BaZn(CO3)2 in R-3, rhombohedral / r²SCAN+rVV10 / density: 4.40 g/cm³ / energy above competing phases: 28 meV/atom / cohesive energy: 5.67 eV/atom
hafnium germanide (HfGe) in Fm-3m, cubic / r2SCAN / density: 10.49 g/cm³ / cohesive energy: 5.81 eV/atom / states at Fermi level: 0.209 per eV per atom
Er2NBr2 in P-3m1 / r²SCAN+rVV10 / density: 7.87 g/cm³ / energy above competing phases: -16 meV/atom / states at Fermi level: 0.27 per eV per atom
thorium antimonide (Th3Sb4) in I-43d, cubic / r²SCAN+rVV10 / density: 9.39 g/cm³ / energy above competing phases: -95 meV/atom / cohesive energy: 5.44 eV/atom
K4TeO4 in P-1, triclinic / r2SCAN / density: 3.19 g/cm³ / energy above competing phases: 22 meV/atom / cohesive energy: 3.41 eV/atom
cesium magnesium scandium telluride (CsMgScTe3) in Cmcm, orthorhombic / r²SCAN+rVV10 / density: 4.63 g/cm³ / energy above competing phases: 18 meV/atom / cohesive energy: 3.73 eV/atom
Pa-Sc-Ru compound PaSc3Ru3 in R3m, rhombohedral / r2SCAN / density: 8.32 g/cm³ / energy above competing phases: 0 meV/atom / cohesive energy: 5.95 eV/atom / states at Fermi level: 0.41 per eV per atom
Cd3Te2Se in Cc, monoclinic / r²SCAN+rVV10 / density: 5.73 g/cm³ / energy above competing phases: 7 meV/atom / cohesive energy: 2.53 eV/atom
barium titanium sulfide (Ba2TiS4) in P21/c, monoclinic, spin polarization neglected / r²SCAN+rVV10 / density: 3.88 g/cm³ / cohesive energy: 5.21 eV/atom
Fe3TiO8 in Immm / r2SCAN / density: 4.74 g/cm³ / energy above competing phases: 38 meV/atom / cohesive energy: 5.31 eV/atom
zinc beryllium nickel sulfide (Zn7Be8NiS16) in P1, triclinic / r2SCAN / density: 3.38 g/cm³ / energy above competing phases: 57 meV/atom / cohesive energy: 3.90 eV/atom
scheelite-type barium molybdate in I41/a, tetragonal / r2SCAN / density: 4.90 g/cm³ / energy above competing phases: -114 meV/atom / cohesive energy: 5.91 eV/atom [experiment: density = 4.975 g/cm³ (298 K)]
TbBiO2Cl2 in P4mm, tetragonal / r²SCAN+rVV10 / density: 7.45 g/cm³ / energy above competing phases: -5 meV/atom
cesium zirconium bromide (CsZr2Br9) in P2/c, monoclinic / r²SCAN+rVV10 / density: 4.30 g/cm³ / energy above competing phases: 1 meV/atom / cohesive energy: 3.88 eV/atom
rock-salt PbSe in Fm-3m / r²SCAN+rVV10 / density: 8.21 g/cm³ / energy above competing phases: -358 meV/atom / cohesive energy: 3.57 eV/atom [experiment: density = 8.1 g/cm³ (clausthalite, 288 K), cohesive energy = 523 kJ/mol (heats of formation)]
diaspore (aluminum oxyhydroxide) in Pnma, orthorhombic / r2SCAN / density: 3.38 g/cm³ / energy above competing phases: -21 meV/atom / cohesive energy: 5.40 eV/atom [experiment: density = 3400 kg/m³ (diaspore, α, 298 K)]